Calculations on Ge$_{2}$W (space group Pnma) with r2SCAN meta-GGA yield a heat of formation of 0.1 eV per atom.

With r2SCAN meta-GGA, we obtain for a neutral Sn vacancy in KPdSn2 (space group Cmcm) a ΔM$_{tot}$ per vacancy of 0.00 Bohr magnetons.